Calculated properties

At the r2SCAN+rVV10 level, the O_i^{×} defect in LiCa2TcH6 (Fm-3m, no. 225) (supercell size: 40 atoms) shows a calculated largest spacing between adjacent energy levels near the Fermi level of 2.047 eV and a calculated HOMO-LUMO energy gap ΔEHL of 2.047 eV.
At the DFT (PBEsol) level, a (3 1 1)-oriented ScRh3 surface (Pm-3m, no. 221) (film thickness 3.5 Å) shows a specific surface energy of 2.52 J/m2.
At the DD-r2SCANH level, Ca2AsI (R-3m) shows a calculated largest spacing between adjacent energy levels near the Fermi level of 2.778 eV and a calculated HOMO-LUMO energy gap ΔEHL of 2.778 eV.
At the DFT (r2SCAN) level, the Rh_La^{×} defect in LaYRh4Si4 (P4/mmm, no. 123) (supercell size: 40 atoms) shows an average outward breathing displacement of the defect's nearest neighbours of -0.024 Å and a largest displacement magnitude among host-lattice atoms of 0.094 Å.
At the hybrid DFT (HSE06) level, SnPtGe (F-43m, no. 216) shows a near-Fermi-level density of states (DOS, window half-width ≈ 0.4 eV) of 0.327 states/eV per atom.
According to DFT (PBEsol), a (1 0 0)-oriented Sr2CuCrO3S surface (P4/nmm, no. 129) (film thickness 3.9 Å) has a magnetization M of 0.38 Bohr magnetons per atom.
At the DFT (PBEsol) level, the (010) surface of Sc2ZrNiAu2Al3 (Amm2) (12.5 Å film) shows a specific surface energy of 1.80 J/m2.
At the DFT (PBEsol) level, HfAuZn4 (P6/mmm, no. 191) shows a volume per atom of 15.5 Å3/atom.
According to r2SCAN+D3(BJ)+SOC, a (11-20)-oriented IrB3 surface (P-6m2, no. 187) (film thickness 5.8 Å) has a work function Φ of 5.58 eV.
According to hybrid DFT (HSE06), the H_i^{×} defect in YRuP (P-62m, no. 189) (supercell size: 27 atoms) has a near-Fermi-level density of states (DOS, window half-width ≈ 0.4 eV) of 0.245 states/eV per atom.
According to hybrid DFT (HSE06), a (0 1 0)-oriented Y2Cu2Ga surface (C2/c, no. 15) (film thickness 10.8 Å) has a near-Fermi-level density of states (DOS, window half-width ≈ 0.2 eV) of 0.566 states/eV per atom.
At the rev-vdW-DF2 level, the Sb_Se defect (site 1 of 6) in TaWSSe3 (Cm, no. 8) (1/12 substitution) (remark: doubtful: it includes the strain energy of another functional's geometry) shows a substitutional energy of 1.91 eV.
According to DFT (r2SCAN), Ga substituting for Cd (site 2 of 4) in Cd4Zn2S3Te3 (P3m1) (1 in 12) has a lattice constant a of 4.293 Å, a cell length c of 20.97 Å, a mean dopant–neighbour distance over the 4 closest atoms of 2.582 Å and a volumetric strain based on volume per atom of -0.217 %.
At the hybrid DFT (HSE06) level, a (0 1 0)-oriented Ca2Pt2In surface (C2/c, no. 15) (film thickness 8.5 Å) shows a work function Φ of 3.31 eV.
According to PET-MAD-S 1.6 (machine-learned potential), the Pb_i^{×} defect in ordered Pb3SnSe1.5Te2.5 (Amm2, no. 38) (32-site supercell, all Δμ = 0 relative to the elemental phases) has a formation energy E_f of 2.07 eV.
At the DFT (PBEsol) level, the (11-20) surface of LiDySe2 (R-3m) (4.0 Å film) shows a maximum spin magnetic moment on a single atom of 4.797 μB.